{"compound": "ScTlSe2", "space_group": "R-3m, No. 166", "system": "temperature: 300", "method": "derived from AMSET without the carriers' screening of phonons (r²SCAN's bands fitted to HSE06's, with spin-orbit coupling), and from the phonons' Boltzmann equation (r²SCAN+rVV10)", "maximum figure of merit zT under electron doping at 300 K based on the computed lattice thermal conductivity": 0.14}
{"compound": "In2S3", "space_group": "P3112, No. 151", "system": "temperature: 300", "method": "derived from AMSET without the carriers' screening of phonons (r²SCAN's bands fitted to HSE06's, with spin-orbit coupling), and from the phonons' Boltzmann equation (r²SCAN)", "maximum figure of merit zT under electron doping at 300 K based on the computed lattice thermal conductivity": 0.10}